First-principles data

BaSrSbI (space group R3m, #160), Sn on the Sb site (SnSb), 1 in 7
functional: mTASK
net spin moment of the cell: 0.982 μB
largest spin moment on one atom: 0.314 μB

Ti$_4$CoZn$_3$ (space group P4/mmm, #123), (110) surface, 10.7 Å film
functional: HSEsol
density of states within about 0.2 eV of the Fermi level: 0.334 states/eV per atom
spin polarisation near the Fermi level: 3.58 %
largest spin moment on one atom: 1.819 μB

Zn$_4$S$_3$Te (space group R3m, #160)
functional: HSE06
calculated widest gap near the Fermi level: 1.123 eV
calculated gap between filled and empty levels: 1.123 eV

Ni2Se3 (space group R-3c), (0001) surface, 13.0 Å film
functional: HSE06
calculated band gap: 0.0 eV

MgCu$_2$SiS$_2$TeSe (space group Cm, #8)
functional: optPBE-vdW
shear modulus (Hill average): 23.72 GPa
Young's modulus (Hill average): 62.65 GPa
highest zone-centre vibration of the computed cell: 416.4 cm⁻¹
Poisson's ratio (Hill average): 0.321
longitudinal speed of sound in a polycrystal: 4.630 km/s
transverse speed of sound in a polycrystal: 2.378 km/s

SrMg$_2$Ag, thin film exposing the (001) face, about 13 Å thick
functional: r2SCAN
work function: 3.3 eV

InCuGa$_2$O$_4$ (space group P-1, #2), N on the O site (NO) (site 2 of 4), 1 in 16
functional: HSE06
substitution energy: 3.8 eV

FeIr$_3$ (space group Pm-3m, #221), Bi on the Fe site (BiFe), 1 in 8
functional: PBEsol
density of states within about 0.4 eV of the Fermi level: 1.157 states/eV per atom
spin polarisation near the Fermi level: 20.34 %
net spin moment of the cell: 20.1 μB
largest spin moment on one atom: 2.654 μB

CaAg$_2$Se$_2$ (space group P-3m1, #164), Bi on the Ca site (BiCa), 1 in 6
functional: LDA
remark: doubtful: it includes the strain energy of another functional's geometry
substitution energy: 4.7 eV

beta-Cr2N (space group P-31m), (10-10) surface, 16.3 Å film
functional: HSE12s
remark: doubtful: the cells may be in different spin or electronic states, so their differences needn't come from the stated change
density of states within about 0.2 eV of the Fermi level: 0.351 states/eV per atom

RbTlZn$_2$Sb$_2$ (space group P-3m1, #164), (11-20) surface, 6.8 Å film
functional: PBEsol
surface energy: 0.4 J/m2

Hf$_3$Co$_2$Ga$_4$ (space group P-6, #174), Sn on the Ga site (SnGa) (9-fold site), 8.33% Sn
functional: LDA
density of states within about 0.4 eV of the Fermi level: 0.490 states/eV per atom

LaAu3As2 (space group P-1), Ba substituting for La, 1 in 4
functional: HSE06
remark: doubtful: it includes the strain energy of another functional's geometry
substitution energy: 0.8 eV

Ru$_3$Co$_5$ (space group Cmm2, #35), neutral vacant Co site (VCo) (next to 6 Co and 6 Ru), 32-atom cell, Ru-rich
functional: r2SCAN+rVV10
remark: doubtful: it includes the strain energy of another functional's geometry
defect formation energy: 2.3 eV

MgBeZn$_2$Te$_4$ (space group P3m1, #156), Sb on the Zn site (SbZn) (site 1 of 2), 1 in 8
functional: PBEsol+SOC
net spin moment of the cell: 0.990 μB
largest spin moment on one atom: 0.202 μB
largest orbital moment on one atom, in size: 0.064 μB

CrSCl (space group P3m1, #156), free-standing 2D crystal, 2 layers
functional: r2SCAN+rVV10
largest spin moment on one atom: 2.919 μB
orbital moment of the most magnetic element: -0.013 μB

MgHfBi, thin film exposing the (100) face, about 11 Å thick ({110} on the underlying tetragonal axes)
functional: BLYP
density of states within about 0.2 eV of the Fermi level: 0.466 states/eV per atom

In$_2$AlP$_3$ (space group Cmc2$_1$, #36), (110) surface, 11.9 Å film
functional: PBEsol
ionization energy: 5.4 eV

In$_2$Ga$_2$BAs$_5$ (space group I-4m2, #119), (100) surface, 5.9 Å film
functional: r2SCAN
remark: doubtful
work function: 4.9 eV

Bi6Se2S4Te3 (space group Cm)
functional: HSE06+D3
volume: 29 Å³/atom

HfZr$_2$PtTe$_8$ (space group P3m1, #156), neutral vacant Zr site (VZr) (site 1 of 2), 36-atom cell, from the pure elements
functional: optB88-vdW
remark: doubtful: it includes the strain energy of another functional's geometry
defect formation energy: 4.3 eV

Ca$_2$Ag, thin film exposing the (10-10) face, about 7 Å thick, with Sr for the outermost Ca
functional: optB86b-vdW
density of states within about 0.2 eV of the Fermi level: 0.900 states/eV per atom

Sc$_4$GeTe$_3$ (space group Cmmm, #65), In on the Ge site (InGe), 1 in 4
functional: PBEsol
density of states within about 0.4 eV of the Fermi level: 0.478 states/eV per atom

KBi$_2$SbO$_6$ (space group R3, #146)
functional: HSE06
lattice constant a: 5.948 Å
lattice constant c: 15.47 Å

Pd$_4$Ga$_3$Ge (space group R3, #146), Pb on the Ga site (PbGa), 1 in 12
functional: r2SCAN
density of states within about 0.4 eV of the Fermi level: 0.253 states/eV per atom

ScAuAg (space group I4mm), (110) surface, 5.0 Å film
functional: r2SCAN+SOC
remark: doubtful: it includes the strain energy of another functional's geometry
surface energy: 1.2 J/m2

PdNi$_3$ (space group R-3m, #166), (10-10) surface, 3.7 Å film
functional: SOGGA
net moment: 0.7 μB/atom

BaV$_2$CoO$_8$ (space group P-3, #147)
functional: LDA
remark: doubtful: it includes the strain energy of another functional's geometry
energy of formation: -2.4 eV/atom

Mg2SnZnO4 (space group Pm)
functional: r2SCAN
energy of formation: -2.0 eV/atom

SrLaNiO4 (space group Cmcm), Ti substituting for La, 1 in 4
functional: r2SCAN
density of states within about 0.4 eV of the Fermi level: 0.057 states/eV per atom
spin polarisation near the Fermi level: 80.96 %
net spin moment of the cell: 5 μB
largest spin moment on one atom: 1.452 μB

Y$_5$Ir$_2$Pb (space group Fmmm, #69), Sc on the Y site (ScY) (3-fold site), 1 in 20
functional: PBEsol
density of states within about 0.4 eV of the Fermi level: 0.940 states/eV per atom

β-cristobalite SiO$_2$ (space group I-42d, #122), Bi on the Si site (BiSi), 25% Bi
functional: PBEsol+SOC
net spin moment of the cell: 1 μB
largest spin moment on one atom: 0.269 μB
largest orbital moment on one atom, in size: 0.002 μB